With DFT-HSE06, we obtain for MgGa2SiN4 (Pmn21) a calculated smallest direct gap of 4.53 eV and a calculated band gap in the presence of spin-orbit coupling of 4.45 eV.
With r2SCAN+rVV10, we obtain for the (11-20) surface of Ta8Os (R-3) a surface formation energy of 3.41 J m⁻².